aqueous cleavage of the Si-H bond of Si(AsH2)(SiH3)(OH)-H (a cluster model of silicon with arsenic) by OH⁻, extra explicit waters: 3, etchant: 1 M, mechanism: associative; ωB97M-V/SMD//B3LYP-D4 (remark: this method missed its lab check); Gibbs energy barrier at 25 °C (largest rise from the reactants or any minimum reached first): 57.2 kJ/mol; log10 of the Eyring rate per bond in s⁻¹ (25 °C, 1 mol/L of etchant): 2.8; log10 of the second-order Eyring rate constant per bond in L mol⁻¹ s⁻¹ (25 °C, dilute limit): 5.0
the reaction Ti(NH)Br3* → Ti(NH)Br2* + Br* on N/Ti-terminated TiN(100); r²SCAN+rVV10//rev-vdW-DF2 (remark: the same calculation in rev-vdW-DF2 missed its lab check); activation barrier from the adsorbed reactant: 0.70 eV
perovskite LaAlO3, (111) film at 0% biaxial strain, space group C2/c, pseudocubic axes a ≤ b ≤ c; PBEsol on r²SCAN+rVV10 geometries (remark: not checked against measurements; its symmetry isn't settled); mean Born effective charge of La along a: 4.37 e; mean Born effective charge of La along b: 4.47 e; mean Born effective charge of La along c: 4.48 e; mean Born effective charge of Al along a: 2.92 e; mean Born effective charge of Al along b: 2.91 e; mean Born effective charge of Al along c: 2.91 e
amorphous In-Ga-Zn oxide (In:Ga:Zn = 1:2:1), O atom (bonded to 4 Ga at 1.93 to 2.33 Å), defect-free, quenched sample 1; LAK on r²SCAN geometries (remark: such values missed their lab check; a learned potential made the glass); quadrupole coupling C_Q of ¹⁷O: 3.01 MHz
reaction Ta(HN(CH3)2)(N(CH3)2)N* → Ta(N(CH3)2)N* + HN(CH3)2* on N-terminated ε-TaN(10-11); rev-vdW-DF2 (remark: this method puts whole depositions too far uphill); reaction energy (each species adsorbed separately): -0.09 eV
gaseous GeHMe2Cl, name: chlorodimethylgermane; binary-encounter-Bethe (BEB) theory on Hartree-Fock orbitals with an ωB97M-V threshold (remark: not checked against measurements); electron-impact ionization rate coefficient (Maxwellian electrons, kT = 2 eV): 2.2e-16 m³/s; electron-impact ionization rate coefficient (Maxwellian electrons, kT = 3 eV): 2.1e-15 m³/s; electron-impact ionization rate coefficient (Maxwellian electrons, kT = 5 eV): 1.5e-14 m³/s; electron-impact ionization rate coefficient (Maxwellian electrons, kT = 10 eV): 8.6e-14 m³/s
2×1 reconstruction of the clean Si(001) surface, reaction SiHCl3(g) → SiCl3* + H* (dissociative adsorption; SiCl3 goes to the Ge atom and H to the Si atom) at neighbouring atoms of two dimers in one row (bare Si and bare Ge), surface supercell of 2.36 nm²; transition-state theory on r²SCAN+rVV10 (remark: this method missed its lab check on barriers; the path was followed in a higher electronic state); log10 of the rate constant of crossing the barrier in s⁻¹ (from the adsorbed state, 800 °C): 10.2; log10 of the rate constant of crossing the barrier in s⁻¹ (from the adsorbed state, 1000 °C): 10.5
clean Si(100)-p(2×2) surface with asymmetric dimers, C atom (in C3H9Si; bonded to 3 H and Si; one of 3 alike) of reacted SiMe3(OH) (split into C3H9Si (on Si) and OH (on Si)), at a coverage of 0.85/nm²; HSE06 ΔSCF on r²SCAN+rVV10 geometries (remark: its lab check passed, but had no case like this; other products may be lower); core-level C 1s binding energy (from the vacuum level of the adsorbate-free surface, calibrated to one measured line): 289.04 eV